Calculated properties

clean cobalt (0001) surface, ordered monolayer of the phosphonic acid C10H6F17O3P (R-PO(OH)2 → RPO3* + H2, R = 1H,1H,2H,2H-perfluorodecyl), 3.17 × 10¹⁴ molecules/cm², 1 per cell / BEEF-vdW on rev-vdW-DF2 geometries (remark: this kind of calculation missed its lab check; such changes were mostly too negative) / work function change upon coating 0.15 eV